First-principles data

[r2SCAN + spin-orbit coupling] CuNbN2 [R-3m], electrons (remark: The undoped crystal's own electrons and holes change the coefficient by 10 μV/K or more up to 10¹⁸ per cm³ at 600 K and up to 10¹⁹ at 900 K, and the second set's often at heavier doping and lower temperature too. Those values hang on the gap, and on giving electrons and holes the same relaxation time. r2SCAN usually makes a gap too narrow. HSE06 gives these bands a gap of 1.12 eV): Seebeck coefficient at 600 K (doping 1e+18 per cm³) = -324 μV/K, Seebeck coefficient at 600 K (doping 1e+19 per cm³) = -394 μV/K, Seebeck coefficient at 600 K (doping 1e+20 per cm³) = -217 μV/K, Seebeck coefficient at 600 K (doping 1e+21 per cm³) = -96 μV/K
[HSE06 + spin-orbit coupling] Y3CuGeS7 [P63], holes: Seebeck coefficient at 600 K (doping 1e+18 per cm³) = 656 μV/K, Seebeck coefficient at 600 K (doping 1e+19 per cm³) = 458 μV/K, Seebeck coefficient at 600 K (doping 1e+20 per cm³) = 263 μV/K, Seebeck coefficient at 600 K (doping 1e+21 per cm³) = 90 μV/K
[r2SCAN + spin-orbit coupling] Ca₃V₂O₈ (calcium orthovanadate) [R-3m], p-type carriers: Seebeck coefficient at 600 K (doping 1e+18 per cm³) = 789 μV/K, Seebeck coefficient at 600 K (doping 1e+19 per cm³) = 590 μV/K, Seebeck coefficient at 600 K (doping 1e+20 per cm³) = 394 μV/K, Seebeck coefficient at 600 K (doping 1e+21 per cm³) = 209 μV/K
[r2SCAN + spin-orbit coupling] ZnIn₂SnSb₄ [I-42m], n-type conduction (remark: The undoped crystal's own electrons and holes change the coefficient by 10 μV/K or more up to 10¹⁹ per cm³ at 600 K and up to 10¹⁹ at 900 K, and the second set's often at heavier doping and lower temperature too. Those values hang on the gap, and on giving electrons and holes the same relaxation time. r2SCAN usually makes a gap too narrow. HSE06 gives these bands a gap of 0.22 eV): Seebeck coefficient at 600 K (doping 1e+18 per cm³) = -119 μV/K, Seebeck coefficient at 600 K (doping 1e+19 per cm³) = -176 μV/K, Seebeck coefficient at 600 K (doping 1e+20 per cm³) = -107 μV/K